DFT results

As measured, ZrN (Fm-3m) has a = 4.567 Å (NaCl type) and a density of 7.3 g/cm³ (B1, X-ray). Calculations on rock-salt ZrN [Fm-3m] with PBEsol yield a unit-cell parameter a of 4.544 Å, a calculated density of 7.449 g/cm^3, a mean distance to the closest neighbouring atom of 2.272 Å and a shortest interatomic distance of 2.272 Å. Calculations on Bi2Sb2SeTe5 [P2/m] with PBE+D3(BJ) yield a unit-cell parameter a of 7.412 Å, a unit-cell edge length b of 4.285 Å, a c-axis length of 10.32 Å, a calculated density of 7.179 g/cm^3, a mean distance to the closest neighbouring atom of 3.026 Å and an angle between the a and c axes of the conventional cell of 103.4 deg. Calculations on monoclinic InAl2P3 [Cm] with PBE yield a unit-cell parameter a of 6.906 Å, a unit-cell edge length b of 11.96 Å and a c-axis length of 6.539 Å. Calculations on tetragonal MgNiH2 [P4/mmm] (under +1% of biaxial strain in the (001) plane (on the ordered crystal's own axes)) with PBEsol yield a unit-cell parameter a of 3.285 Å and a c-axis length of 3.124 Å. Calculations on Cd-site Au (Au_Cd) in defect chalcopyrite CdAl2Se4 (1 in 5) with r2SCAN yield a unit-cell parameter a of 5.842 Å, a c-axis length of 10.63 Å, a mean distance between the dopant and its 4 nearest neighbours of 2.584 Å and a ΔV_atom/V_atom of -0.498 %. With PBEsol, we obtain for O-site N (N_O) (site 3 of 4) in tetragonal BaSrTi2O6 [P4mm] (1 in 18) a unit-cell parameter a of 3.941 Å, a c-axis length of 7.975 Å, a mean distance between the dopant and its 2 nearest neighbours of 1.979 Å and a ΔV_atom/V_atom of 0.644 %. Experimentally, Ca4Al6O13 (I-43m) has a = 8.86 Å (sodalite type, single crystal, X-ray diffraction). Calculations on sodalite-type Ca4Al6O13 with PBE yield a unit-cell parameter a of 8.893 Å. Calculations on Co-site Ga (Ga_Co) in cubic Fe7Co [Im-3m] (1 in 4) with PBE yield a unit-cell parameter a of 5.691 Å, a mean distance between the dopant and its 8 nearest neighbours of 2.509 Å and a ΔV_atom/V_atom of 0.479 %. When HgTe (F-43m) is measured, the density is 8.079 g/cm³ (single crystal, 290 K). With LDA, we obtain for B1 HgTe a unit-cell parameter a of 5.958 Å, a calculated density of 10.31 g/cm^3, a mean distance to the closest neighbouring atom of 2.979 Å and an average distance from Hg to its 6 nearest neighbors of 2.979 Å. Experimentally, LiTaO3 (trigonal, R3c) has a density of 7.454 g/cm³ (298 K, X-ray density). Calculations on LiTaO3 [P4mm] with PBEsol yield a unit-cell parameter a of 3.927 Å, a c-axis length of 3.997 Å, a calculated density of 6.356 g/cm^3, a mean distance to the closest neighbouring atom of 1.950 Å and an average distance from Ta to its 5 nearest neighbors of 1.953 Å. Calculations on Al-site Pb (Pb_Al) (site 1 of 5) in trigonal ordered W0.5Mo0.5Al5 [P312] (3.33% Pb) with PBE yield a unit-cell parameter a of 4.955 Å, a c-axis length of 8.937 Å, a mean distance between the dopant and its 12 nearest neighbours of 2.905 Å and a ΔV_atom/V_atom of 2.243 %. Calculations on trigonal GeSi2 [P-3m1] with PBEsol yield a unit-cell parameter a of 3.903 Å and a c-axis length of 9.553 Å.